Na₂CuNiF₆ (P2₁/c, #14) was studied in r²SCAN+U, where its energy above hull equals 7 meV/atom and its density equals 4.10 g/cm³.